formula & functional & remark & adsorption energy (negative if bound) [eV] & formation energy (against CH4(g), HI(g) and H2(g)) [eV] \\
\hline
CH$_3$I/RhAl(110) with mixed Al/Rh termination & r²SCAN+rVV10//rev-vdW-DF2 & the same calculation in rev-vdW-DF2 missed its lab check & -1.05 & -0.32 \\